Simulation summary

4H-SiC, P–F complex (P_{Si}–F_{C}), 4H polytype, charge 0, on the Si site with 4 C at 1.89 to 1.90 Å and the C site with 4 Si at 1.89 Å, atom: C with 1 P at 1.88 Å and 3 Si at 1.88 to 1.92 Å, 1.9 Å from the defect
functional: r²SCAN
ground-state partial charge on carbon from Bader analysis: -2.43 e
change in C Bader charge relative to the perfect crystal: 0.30 e

amorphous SiO2 with 4.1 OH per nm², C atom (in C3H10N, which has no bond to the surface; bonded to 2 H, N and C) of reacted HNEtMe (turned into C3H10N (with H from the slab, with no bond to the surface)), coverage 0.69 per nm²
functional: r²SCAN on r²SCAN+rVV10 geometries
remark: one small patch, and a learned potential made the glass; the surface is metastable, as it has a lower form; other products may be lower
initial-state Bader charge of C (no core hole): 0.35 e
Bader charge of C with the core hole (hole charge included): -0.78 e
adsorbate Bader electron gain in the core-hole state (overstates charge transfer): 0.08